Calculated properties

At the ωB97M-V//ωB97X-D3(BJ) level, the gas-phase dissociative electron attachment e⁻ + SbH2(NHMe) → SbH2 + NHMe⁻ (remark: not checked against measurements) shows a 0 K thermochemical limit for the reaction of 1.89 eV.
According to PBE0-D3(BJ)//ωB97X-D3(BJ), the gas-phase dissociative ionization e⁻ + n-C3F7OCH3 → CF3CF2CF2OCH2 + H⁺ + 2 e⁻ (parent molecule: heptafluoropropyl methyl ether) has a 0 K thermochemical limit for the reaction of 17.76 eV.
At the PBE0-D3(BJ)//ωB97X-D3(BJ) level, the gas-phase dissociative ionization e⁻ + ScOBr → ScBr⁺ + O + 2 e⁻ (remark: not checked against measurements) shows a 0 K thermochemical limit for the reaction of 13.41 eV.
According to B2GP-PLYP-D3(BJ)//ωB97X-D3(BJ), the gas-phase dissociative electron attachment e⁻ + GaHBr2 → GaHBr + Br⁻ (remark: not checked against measurements) has a 0 K thermochemical limit for the reaction of 0.49 eV.
According to r²SCAN-D4//ωB97X-D3(BJ), the gas-phase dissociative electron attachment e⁻ + GaMe2(OEt) → GaMe2⁻ + OEt (remark: not checked against measurements; a structure keeps a stray imaginary mode) has a 0 K thermochemical limit for the reaction of 2.95 eV.
At the PBE0-D3(BJ)//ωB97X-D3(BJ) level, the gas-phase dissociative ionization e⁻ + Ni(CO)3(NH3) → Ni(CO)3 + NH3⁺ + 2 e⁻ (remark: not checked against measurements) shows a 0 K thermochemical limit for the reaction of 10.62 eV.
At the r²SCAN-D4//ωB97X-D3(BJ) level, dissociative electron attachment to gas-phase FeI(CO)₂ yielding I⁻ and Fe(CO)₂ (remark: not checked against measurements) shows a 0 K thermochemical limit for the reaction of 0.18 eV.
At the PBE0-D3(BJ)//ωB97X-D3(BJ) level, the gas-phase reaction e + SnH₂I₂ → SnHI₂ + H⁺ + 2e (remark: not checked against measurements) shows a 0 K thermochemical limit for the reaction of 16.39 eV.
According to ωB97M-V//ωB97X-D3(BJ), the gas-phase ion-pair formation e⁻ + SiH(CF3) → SiH⁺ + CF3⁻ + e⁻ (remark: not checked against measurements) has a 0 K thermochemical limit for the reaction of 9.03 eV.
At the CCSD(T)//ωB97X-D3(BJ) level, the gas-phase ion-pair formation e⁻ + SiMe2(NCO) → SiMe(NCO)⁺ + CH3⁻ + e⁻ (remark: not checked against measurements) shows a 0 K thermochemical limit for the reaction of 10.68 eV.
At the ωB97M-V//ωB97X-D3(BJ) level, the Br⁻ + MoBr(CO)₃⁺ ion-pair channel of gas-phase MoBr₂(CO)₃ under electron impact (remark: not checked against measurements; far from the other functionals; a ground state's spin is unsure) shows a 0 K thermochemical limit for the reaction of 7.36 eV.
At the PBE0-D3(BJ)//ωB97X-D3(BJ) level, WBr⁻ formation by electron attachment to gas-phase WOBr with loss of a neutral oxygen atom (remark: not checked against measurements; a ground state's spin is unsure) shows a 0 K thermochemical limit for the reaction of 5.92 eV.
According to PBE0-D3(BJ)//ωB97X-D3(BJ), dissociative electron attachment to gas-phase SiFCl₃ yielding Cl⁻ and SiFCl₂ (remark: not checked against measurements) has a 0 K thermochemical limit for the reaction of 1.16 eV.
At the r²SCAN-D4//ωB97X-D3(BJ) level, dissociative ionization of gaseous SnF₄(NH₃) to SnF₄⁺ + NH₃ + 2e⁻ by electron impact (remark: not checked against measurements) shows a 0 K thermochemical limit for the reaction of 14.85 eV.
According to B2GP-PLYP-D3(BJ)//ωB97X-D3(BJ), the gas-phase dissociative ionization e⁻ + PtMe2(cod) → PtMe(cod) + CH3⁺ + 2 e⁻ (cod: 1,5-cyclooctadiene) (remark: not checked against measurements) has a 0 K thermochemical limit for the reaction of 12.85 eV.
According to r²SCAN-D4//ωB97X-D3(BJ), the gas-phase dissociative electron attachment e⁻ + InCl2(NEt2) → InCl2 + NEt2⁻ (remark: not checked against measurements) has a 0 K thermochemical limit for the reaction of 1.49 eV.
At the r²SCAN-D4//ωB97X-D3(BJ) level, the gas-phase DEA channel W(CO)₃(NH₃) + e⁻ → W(CO)₃⁻ + NH₃ (remark: not checked against measurements) shows a 0 K thermochemical limit for the reaction of -0.28 eV.
At the PBE0-D3(BJ)//ωB97X-D3(BJ) level, the gas-phase DEA channel SbH₂(CH=CH2) + e⁻ → C₂H₃⁻ + SbH₂ (remark: not checked against measurements) shows a 0 K thermochemical limit for the reaction of 2.16 eV.
At the PBE0-D3(BJ)//ωB97X-D3(BJ) level, the EI fragmentation LaCl₃(C₂H₄) + e⁻ → [C₂H₄]⁺ + LaCl₃ + 2e⁻ (gas phase) (remark: not checked against measurements) shows a 0 K thermochemical limit for the reaction of 10.88 eV.
At the CCSD(T)//ωB97X-D3(BJ) level, dissociative ionization of gaseous Ga(NCO)₂ to Ga(NCO)⁺ + NCO + 2e⁻ by electron impact (remark: not checked against measurements) shows a 0 K thermochemical limit for the reaction of 11.92 eV.
At the PBE0-D3(BJ)//ωB97X-D3(BJ) level, the gas-phase ion-pair formation e⁻ + HtBu-amd → CH3C(NH)NC(CH3)3⁻ + tBu⁺ + e⁻ (parent molecule: N,N'-di-tert-butylacetamidine) (remark: not checked against measurements) shows a 0 K thermochemical limit for the reaction of 7.89 eV.
At the r²SCAN-D4//ωB97X-D3(BJ) level, the gas-phase dissociative ionization e⁻ + GaMe2(CF3) → GaMe2⁺ + CF3 + 2 e⁻ (remark: not checked against measurements) shows a 0 K thermochemical limit for the reaction of 9.05 eV.
According to r²SCAN-D4//ωB97X-D3(BJ), the gas-phase dissociative electron attachment e⁻ + ZnEt(SH) → ZnEt + SH⁻ (remark: not checked against measurements) has a 0 K thermochemical limit for the reaction of 1.38 eV.
According to ωB97M-V//ωB97X-D3(BJ), the gas-phase dissociative electron attachment e⁻ + RhCp(C2H4)(CO) → RhCp(C2H4)⁻ + CO (remark: not checked against measurements; far from the other functionals) has a 0 K thermochemical limit for the reaction of 0.88 eV.